First-principles data

GdScFe4 [F-43m], at 12 GPa
functional: GGA-PBEsol
remark: not the ground state
net magnetic moment: 2.01 μB/atom

Cu2VN2Br [P-6m2]
functional: GGA-PBE
net magnetic moment: 0.13 μB/atom

fcc Ni
functional: DFT-LDA
net magnetic moment: 0.63 μB/atom
lab value: saturation moment per atom = 0.616 μB (fcc, ground state, T = 0)

Fe3PtNi3 intermetallic [R3m, #160]
functional: GGA-PBE
net magnetic moment: 1.46 μB/atom

CoAs3O9 [Cc, #9]
functional: r²SCAN
net magnetic moment: 0.00 μB/atom

bismuth vanadium telluride (BiVTe4) [P-6m2, #187]
functional: PBE+D3(BJ)
net magnetic moment: 0.14 μB/atom

Co3Cu4Ti intermetallic [P3m1, #156]
functional: GGA-PBEsol
net magnetic moment: 0.57 μB/atom

manganese gold nickel germanide (MnAuNiGe) [F-43m, #216]
functional: GGA-PBEsol
net magnetic moment: 1.01 μB/atom

iron telluride (FeTe) [Fm-3m, #225]
functional: rSCAN
remark: not the ground state
net magnetic moment: 1.63 μB/atom

ScTaFe4 intermetallic [P-3m1, #164]
functional: GGA-PBE
net magnetic moment: 0.98 μB/atom

Nb3Co3Ge2Si [P-62m], -3% biaxial strain in the (10-10) plane
functional: GGA-PBEsol
net magnetic moment: 0.05 μB/atom

InCrBr3 [P21/c], -1.5% biaxial strain in the (001) plane
functional: rev-vdW-DF2
net magnetic moment: 0.80 μB/atom

Mn4SeTe3 [P4mm, #99], (001) biaxial strain, ε∥ = +1%, ε⊥ = 0
functional: GGA-PBE
net magnetic moment: 0.00 μB/atom

lanthanum bismuth titanium oxide (LaBi2TiO6) [P3m1, #156]
functional: GGA-PBE
net magnetic moment: 0.10 μB/atom

MnFeCo3Ni3 intermetallic [Pmmm, #47]
functional: AM05
net magnetic moment: 1.07 μB/atom

cadmium manganese sulfide (CdMnS2) [C2/m, #12], under biaxial strain of +2% in the (001) plane
functional: GGA-PBE
net magnetic moment: 0.00 μB/atom